Calculated properties

crystal, space group, case, theory, remark, result
ZrN, Fm-3m, "free-standing 0.66 nm thick (111) film, 5 atomic layers, both faces Zr-terminated", r2SCAN meta-GGA, "not checked against measurements; magnetic here, unlike the bulk, perhaps spuriously", energy per atom relative to the bulk crystal at 0 K (excess atoms referenced to Zr metal) 0.426 eV atom⁻¹; excess energy per unit nominal surface area at 0 K with metallic zirconium as the reference for surplus atoms 1.88 J/m2
Cu monomer on a monolayer of Ru strained pseudomorphically to Ir(111), -, -, transition-state theory on PBEsol with r2SCAN+rVV10's prefactor, "not checked against measurements; the added element's arrangement is assumed; only a scale, as the barrier is under 3 kT", single-path hopping rate in the most favourable direction at 400 °C 1.8e+11 s⁻¹
the reaction CH2CHCHCH2O* + O* → CH2CHCHCHO* + OH* on Ru(0001), -, -, RPBE//rev-vdW-DF2, -, Ea relative to separately adsorbed reactants 1.68 eV
monoclinic HfO2, "P21/c, no. 14", "hafnium self-interstitial, μ_tot(q = +1) = 1 μB, μ_tot(q = 0) = 0 μB, q = 0 in a metastable atomic configuration", r2SCAN meta-GGA, one vibration describes it poorly; the host also self-traps holes; such values missed their lab check, emission bandwidth at 0 K for hole capture by a center of charge 0 0.37 eV
polar orthorhombic (Pca21) HfO2 with Yb on 18.8% of the cation sites and compensating vacancies on 4.69% of the O sites, -, "stress-free, one quasi-random Hf26Yb6O61 cell", HSE06 hybrid DFT, not checked against measurements; the polar phase is strongly distorted; a more distorted form of the stress-free polar phase is lower, "Hill average of the bulk modulus, KH 202 GPa; shear modulus (Voigt–Reuss–Hill average) 88 GPa"
the reaction CCO* → CO* + C* on Rh(211), -, -, RPBE//rev-vdW-DF2, -, "ETS − EIS, with the adsorbed reactant as initial state 0.44 eV"
Al(CH3CH(CH2)CH3)3Cl* + Ta(CH3)3Cl* → Al(CH3CH(CH2)CH3)2Cl* + Ta(CH3CH(CH2)CH3)(CH3)3Cl* on the Al-terminated Al3Ta(110) surface, -, -, harmonic transition-state theory on optB88-vdW//rev-vdW-DF2, the same calculation in rev-vdW-DF2 missed its lab check on barriers, log10 of the forward rate constant in site⁻¹ s⁻¹ at 200 °C and unit coverages -15.0; log10 of the forward rate constant in site⁻¹ s⁻¹ at 300 °C and unit coverages -10.4; log10 of the forward rate constant in site⁻¹ s⁻¹ at 400 °C and unit coverages -7.1
reaction Al(acac)(CH3)2* → Al(acac)(CH3)* + CH3* on Mo(111), -, acac: acetylacetonate, rev-vdW-DF2, this method missed its lab check, "ETS − EIS, with the adsorbed reactant as initial state 0.57 eV; energy of the activated complex relative to the reactant in the gas phase -2.47 eV"
amorphous SiO2 surface bearing 4.1 OH groups per nm², -, "trichloro(propyl)silane adsorbed, slab cell with a surface area of 1.45 nm²", transition-state theory on r2SCAN+rVV10, not checked against measurements; one patch of a glass that a learned potential made; the slab has a lower form, kB T² d ln k_des/dT for molecular desorption at 250 °C 0.71 eV; log10 of the desorption prefactor of the molecularly adsorbed species in s⁻¹ at 250 °C 17.7; log10 of the molecular desorption rate constant in s⁻¹ at 150 °C 9.2; log10 of the molecular desorption rate constant in s⁻¹ at 250 °C 10.8; log10 of the molecular desorption rate constant in s⁻¹ at 350 °C 11.9; log10 of the molecular desorption rate constant in s⁻¹ at 450 °C 12.7
V2H, "I41/amd, no. 141", r2SCAN-relaxed structure, LAK, -, "product of bulk resistivity and electron mean free path for current along a, with constant mean free path 6.98 ×10⁻¹⁶ Ω m²; product of bulk resistivity and electron mean free path for current along c, with constant mean free path 10.3 ×10⁻¹⁶ Ω m²; resistivity-mean free path product ρλ in the constant-λ approximation (from the orientationally averaged conductivity) 7.82 ×10⁻¹⁶ Ω m²"
2H-MoSe2, -, hafnium atom occupying a molybdenum lattice site, HSE06 hybrid DFT, a lower state may be missing, max. stable charge state q 0.00 e
"Cu native-oxide surrogate, Cu2O(100) with 5.6 bridging OH per square nanometer", -, "reaction RuCp2 → C10H9Ru* + H* (by C-H scission, and then H2O leaves to the gas, taking the surface's OH with it; RuCp2 = bis(cyclopentadienyl)ruthenium), slab cell with a surface area of 1.43 nm²", HSE06-D3(BJ)//r2SCAN+rVV10, not checked against measurements, reaction energy from the separated reactants to the separated products -0.48 eV
"TiN (100), bare", -, "reaction [CH3O]* + Hf(NMe2)4 → NMe2* + [CH3O]Hf(NMe2)3 (Hf(NMe2)4 = tetrakis(dimethylamido)hafnium) at a full inhibitor layer of trimethoxy(propyl)silane (bound by Si(nPr)(OMe)3 → SiC5H13O2* + CH3O*; 1.7 per nm²), 1.78 nm² supercell, gas pressure 10 Pa", transition-state theory on r2SCAN+rVV10, not checked against measurements; an unconfirmed saddle; its electronic state is in doubt; with estimated vibrations, "Arrhenius activation energy of the surface reaction starting from the adsorbed state at 250 °C 0.92 eV; log10(ν / s⁻¹) of the reaction out of the adsorbed state at 250 °C 7.8; log10 k_fwd (k_fwd in s⁻¹, adsorbed reactant) at 250 °C -1.1"
the gas-phase dissociative electron attachment e⁻ + CF3OCHF2 → CHF2OCF2⁻ + F, -, parent molecule: difluoromethyl trifluoromethyl ether, PBE0-D3(BJ)//ωB97X-D3(BJ), not checked against measurements, thermochemical threshold Eth(0 K) 3.42 eV
YNi2Si2, I4/mmm, "(001) top surface, current along [100], single crystal with fully diffuse surfaces", r2SCAN + a Boltzmann size-effect model, not checked against measurements; its bulk resistivity comes from a calculation that missed its lab check, electrical resistivity at T = 295 K for a square cross-section interconnect line with 5 nm width 47.8 micro-ohm cm; electrical resistivity at T = 295 K for a square cross-section interconnect line with 10 nm width 34.2 micro-ohm cm; electrical resistivity at T = 295 K for a square cross-section interconnect line with 20 nm width 27.3 micro-ohm cm
the Σ13 (510)[001] symmetric tilt grain boundary in bcc W, -, -, RPBE, not checked against measurements, ideal work of separation 5.17 J/m2
gaseous Pd(OH)2⁺, -, "quartet, cation of: dihydroxopalladium", ωB97X-D3(BJ), -, zero-point energy 0.657 eV; smallest harmonic wavenumber 137 1/cm; highest normal-mode frequency (harmonic) 3716 1/cm
pair of neutral Ga and Tc atoms in vacuum, -, for the lowest-energy unrestricted determinant found, scalar-relativistic CCSD(T), unlike r2SCAN's, N↑ − N↓ at 0.3 Å separation 0.00; N↑ − N↓ at 0.45 Å separation 0.00; N↑ − N↓ at 1.3 Å separation 0.00; N↑ − N↓ at 1.5 Å separation 2
gas-phase electron-impact dissociative ionization e + POCl2 → PCl2⁺ + O + 2e, -, -, B2GP-PLYP-D3(BJ)//ωB97X-D3(BJ), not checked against measurements, thermochemical threshold Eth(0 K) 13.38 eV
diamond cubic Si, Fd-3m, "In on Si's site next to Sn on Si's site, charge 0, spin 1/2, about C3v symmetry, nucleus: In with 3 Si at 2.51 Å and 1 Sn at 2.80 Å, part of the defect, 2.8 Å from the atom with the most spin", PBEsol on HSE06 geometries, the isotropic part lacks core polarization, isotropic hyperfine coupling constant a_iso for ¹¹⁵In 4.36 MHz; b(¹¹⁵In) (A∥ = a + 2b) 56.2 MHz
4H-SiC, -, "indium atom occupying a silicon lattice site, polytype 4H, site Si_h, q = -1, carrier scattering excluded, direction-averaged", HSE06 (partly with r2SCAN force constants) + T-matrix and Boltzmann transport, "the same calculation in r2SCAN missed its lab check on dopants that give free carriers; the defect's scattering is probably a little low; rough, as it's largely extrapolated to long waves; from a small supercell, whose images affect the defect strongly", phononic thermal conductivity at 300 K with 1 × 10²¹ defects per cubic centimetre 60.7 W/(m·K)
the gas-phase dissociative ionization e⁻ + AsHF2 → AsHF⁺ + F + 2 e⁻, -, -, r2SCAN-D4//ωB97X-D3(BJ), not checked against measurements, thermochemical threshold Eth(0 K) 14.00 eV
gaseous Zr(tBu)Cl3, -, name: (tert-butyl)trichlorozirconium, ωB97X-D3(BJ), -, zirconium–carbon distance (centre to ligand) 2.160 Å; zirconium–chlorine distance (centre to ligand) 2.337 Å; θ_C-Zr-Cl 106 deg; angle between two Zr–Cl bonds 113 deg
InGaZnO4 in a low-density amorphous state at 5.24 g/cm³, -, "O atom (bonded to 1 In and 2 Zn; to 1 In and 3 Zn without the defect; 3.65 Å from the defect) at interstitial H (charge +1; as a hydroxyl; nearest metals Zn at 2.7 Å, Zn at 2.7 Å, Zn at 2.7 Å, Zn at 3.5 Å and In at 3.8 Å)", HSE06 on r2SCAN geometries, such values missed their lab check; a learned potential made the glass, ¹⁷O NMR quadrupolar coupling parameter C_Q 4.28 MHz
Ni(CH3CH(CH3)NCHCHNC(CH3)CH3) on the Al/Ni-terminated NiAl(110) surface, -, -, rev-vdW-DF2, -, "nearest-neighbor distance from adsorbate Ni to surface Ni 2.42 Å; shortest interfacial Ni–Al bond, adsorbate Ni to surface Al 2.46 Å; shortest interfacial N–Al bond, adsorbate N to surface Al 1.99 Å; longest C–C bond in the adsorbed species 1.53 Å; d_max(Ni-N) within the adsorbate 2.04 Å; d_max(C-N) within the adsorbate 1.50 Å"
polar orthorhombic (Pca21) ZrO2 with Y on 6.25% of the cation sites and Ta on 6.25% of the cation sites, -, "in-plane cell vectors of the polar phase's (001) plane scaled by +2% biaxial strain, own orientation of lowest energy, one special quasi-random Zr28Y2Ta2O64 cell", r2SCAN+rVV10, not checked against measurements, shortest lattice parameter of the pseudocubic cell 5.009 Å; median of the three pseudocubic lattice parameters 5.170 Å; largest of the three pseudocubic cell lengths 5.379 Å
pristine (100) facet of TaC, -, "recoil ejection of C from the surface, PKA: outermost C with 5 C–Ta bonds to the surface, direction: outward normal, cell: 0.79 nm², temperature: 0 K", r2SCAN meta-GGA, not checked against measurements, energy to remove a neutral C atom to infinity without relaxation 8.83 eV
a free-standing (0001) film of 10 cation layers cut from wurtzite (P63mc) AlN, -, "2×2 cell, with 3 × (F⁻ added on the positive face and H⁺ added on the negative face) per 33 Å² cell", one-shot HSE06 on r2SCAN+rVV10 orbitals and geometries, not checked against measurements, "surface energy per unit area (mean of both faces, relative to the crystal and free HF at 0 K) 0.0 J/m2; 0 K formation energy E_form relative to wurtzite bulk (P63mc) and HF(g) -1.5 meV per cation"
C, "Fd-3m, no. 227", "complex formed by an arsenic substitutional and an aluminum substitutional, ground-state configuration in each charge state", DD-r2SCAN, the pair may not be bound, "lowest principal value of the force dipole tensor at defect charge q = 0 (positive when it dilates the crystal) 46.6 eV; intermediate principal elastic dipole component, charge 0 (sign convention: positive = expansive) 65.2 eV; largest eigenvalue of the defect force-dipole tensor at charge 0 (positive when the defect expands the lattice) 65.2 eV"
6-atom Ti nanocluster on a single-layer 1T-HfS2 nanosheet, -, "adsorption only, no surface reaction", r2SCAN+rVV10, this method missed its lab check; the program warned about an electronic state; its magnetic state differs between methods, energy of the heaped or upright form less the flat-lying form 0.02 eV
an isolated pair of neutral Na and Au atoms, -, lowest electronic state found, scalar-relativistic r2SCAN, -, gap from the lowest to the next electron configuration found with the atoms 0.25 Å apart 0.36 eV; gap from the lowest to the next electron configuration found with the atoms 0.3 Å apart 0.40 eV; gap from the lowest to the next electron configuration found with the atoms 0.4 Å apart 0.65 eV; gap from the lowest to the next electron configuration found with the atoms 0.45 Å apart 0.62 eV; gap from the lowest to the next electron configuration found with the atoms 0.8 Å apart 0.99 eV; gap from the lowest to the next electron configuration found with the atoms 0.9 Å apart 0.56 eV
the gas-phase reaction CF2CO → CF2 + CO, -, -, a collision-limit estimate on PBE0-D3(BJ) with Lindemann falloff, not checked against measurements, "log₁₀ kub (s⁻¹), upper bound at T = 300 °C and p(N2) = 100 Pa 4.9"